BSeF (space group P3m1) was studied in r2SCAN+rVV10, where its B 2p orbital occupancy per atom equals 1.5, its B 2p-band center vs. VBM (occupied states) equals -4.68 eV, its Se 4p orbital occupancy per atom equals 4.0, its Se 4p-band center vs. VBM (occupied states) equals -2.90 eV, its F 2p orbital occupancy per atom equals 5.4 and its F 2p-band center vs. VBM (occupied states) equals -5.94 eV.

Within r2SCAN+rVV10, Sb$_3$SeBr$_4$Cl$_3$ (space group P3m1) is found to have an effective mass of holes in the a–b plane of 2.4 m_0 and a hole eff. mass (c direction) of 19 m_0.

Y$_4$N$_3$ (space group R$\bar{3}$m) was studied in r2SCAN+rVV10, where its hyperbolic bandwidth equals 0.15 eV and its average interband contribution to Im(ε) in the 800–2500 nm range equals 20.

Fe$_3$CoAl$_4$ (space group P4/mmm) was studied in DFT-r2SCAN, where its d(log moment)/d(log volume) equals 1.51 and its incompressibility K equals 144 GPa.

Sc$_2$ZrNi$_4$Ge$_2$Si$_2$ (space group Immm) was studied in DFT-r2SCAN, where its Sc 3d orbital occupancy per atom equals 2.0, its occupied Sc 3d band centre relative to E$_F$ equals -2.37 eV, its Zr 4d orbital occupancy per atom equals 3.2, its occupied Zr 4d band centre relative to E$_F$ equals -2.44 eV, its Ni 3d orbital occupancy per atom equals 8.9 and its occupied Ni 3d band centre relative to E$_F$ equals -2.25 eV.

Within DFT-r2SCAN, Sc3TiRu4 (space group R-3m) is found to have an average partial charge on scandium by Bader partitioning of 1.48 e, an average partial charge on titanium by Bader partitioning of 1.40 e and an average partial charge on ruthenium by Bader partitioning of -1.46 e.

Within r2SCAN+U shifted to the HSE06 gap, Mg(VO)2(PO4)2·4H2O (space group I4/m) is found to have a refractive index at 589 nm (E ⊥ c) of 1.63 and a refractive index n in the crystallographic c direction at λ = 589 nm of 1.76.

Within DFT-HSE06, Li$_2$Ba$_2$Pb$_7$(P$_4$O$_{13}$)$_2$(P$_2$O$_7$)$_2$ (space group P$\bar{1}$) is found to have a calculated VBM–CBM gap of 5.45 eV.

In the lab, MnSiO3 (rhodonite, P-1) shows a formation enthalpy of -1320.9 kJ/mol (298.15 K). manganese metasilicate (MnSiO$_3$) (space group I4$_1$/a) was studied in r2SCAN+U, where its heat of formation equals -2.65 eV/atom.

Y$_6$Ni$_2$Al (space group Immm) was studied in DFT-r2SCAN, where its average partial charge on yttrium by Bader partitioning equals 1.08 e, its average partial charge on nickel by Bader partitioning equals -2.06 e and its average partial charge on aluminum by Bader partitioning equals -2.37 e.

matlockite-type barium hydride chloride was studied in DFT-r2SCAN, where its ab-plane effective electron mass equals 0.48 m_0 and its electron mass parallel to the c-axis equals 0.80 m_0.

C$_6$H$_{16}$Cl$_2$N$_4$O$_{10}$ (space group P2$_1$/c) was studied in r2SCAN+rVV10, where its formation energy relative to the convex hull equals 547 meV per atom, its E$_{coh}$ equals 3.89 eV/atom and its ρ equals 1.87 g/cc.

Ti$_4$VRh$_3$ (space group P4/mmm) was studied in DFT-r2SCAN, where its highest spin moment in any atom-centred sphere equals 1.31 μ_B.

Sr$_4$Mg$_3$Al$_5$ (space group P6$_3$/mmc) was studied in DFT-r2SCAN, where its absorption cross section per unit volume of a small sphere in water from 400 to 700 nm equals 18 μm²/μm³ and its absorption cross section per unit volume of a small sphere in water from 700 to 1350 nm equals 4.2 μm²/μm³.

SrNi$_2$Sn$_2$ (space group Fddd) was studied in DFT-r2SCAN, where its absorption cross section per unit volume of a small sphere in water from 400 to 700 nm equals 25 μm²/μm³ and its absorption cross section per unit volume of a small sphere in water from 700 to 1350 nm equals 7.0 μm²/μm³.

FeRu$_2$Ir$_3$ (space group P2$_1$/m) was studied in DFT-r2SCAN, where its Fe 3d orbital occupancy per atom equals 6.5, its occupied Fe 3d band centre relative to E$_F$ equals -3.38 eV, its Ru 4d orbital occupancy per atom equals 7.2, its occupied Ru 4d band centre relative to E$_F$ equals -3.26 eV, its Ir 5d orbital occupancy per atom equals 7.9 and its occupied Ir 5d band centre relative to E$_F$ equals -3.78 eV.

NbIrAl$_2$ (space group P4/mmm) was studied in DFT-r2SCAN, where its average interband contribution to Im(ε) in the 800–2500 nm range equals 27.

Within r2SCAN+U, Na$_5$Ni$_2$(CO$_3$)$_2$(PO$_4$)$_2$ (space group Pm) is found to have a highest spin moment in any atom-centred sphere of 1.71 μ_B.

Within r2SCAN+rVV10, KLi$_2$YI$_6$ (space group R3) is found to have an electric field gradient (EFG) V$_{zz}$ at potassium nuclei of 0.47 ×10²¹ V/m², a potassium electric field gradient (EFG) asymmetry parameter of 0.00, an absolute value of eQV_zz/h at the potassium nucleus of 0.690 MHz, a frequency of the uppermost K NQR line of 0.345 MHz, an electric field gradient (EFG) V$_{zz}$ at yttrium nuclei of 0.32 ×10²¹ V/m² and an yttrium electric field gradient (EFG) asymmetry parameter of 0.00.

Within DFT-r2SCAN, VRu$_3$Si (space group Cmcm) is found to have a closest V–Ru contact distance of 2.45 angstrom and a closest Ru–Si contact distance of 2.49 angstrom.

Within DFT-r2SCAN, Zr$_2$Ir$_3$Al (space group P6$_3$/mmc) is found to have an electric field gradient (EFG) V$_{zz}$ at zirconium nuclei of 3.00 ×10²¹ V/m², a zirconium electric field gradient (EFG) asymmetry parameter of 0.00, an absolute value of eQV_zz/h at the zirconium nucleus of 12.8 MHz, a frequency of the uppermost Zr NQR line of 3.83 MHz, an electric field gradient (EFG) V$_{zz}$ at aluminum nuclei of -2.73 ×10²¹ V/m² and an aluminum electric field gradient (EFG) asymmetry parameter of 0.00.

CsReH$_2$Br$_8$ (space group C2/m) was studied in r2SCAN+rVV10, where its calculated VBM-to-CBM gap of the insulating spin channel equals 1.45 eV.

Sc$_4$Pd$_2$AuGa (space group R$\bar{3}$m) was studied in DFT-r2SCAN, where its bare Drude plasma energy equals 4.74 eV, its minimum unscreened ħω_p over polarizations equals 4.30 eV, its energy of the lowest-lying plasmon equals 12.48 eV, its Q$_{LSP}$ (−ε′/ε″) at 633 nm equals 0.20, its fraction of incident sunlight absorbed by an opaque specimen equals 43 % and its T$_{vis}$ of a 10 nm film equals 49 %.

Sc$_4$RuRh (space group P4/mmm) was studied in DFT-r2SCAN, where its Sc 3d orbital occupancy per atom equals 1.8, its occupied Sc 3d band centre relative to E$_F$ equals -1.92 eV, its Ru 4d orbital occupancy per atom equals 7.5, its occupied Ru 4d band centre relative to E$_F$ equals -2.33 eV, its Rh 4d orbital occupancy per atom equals 8.4 and its occupied Rh 4d band centre relative to E$_F$ equals -3.14 eV.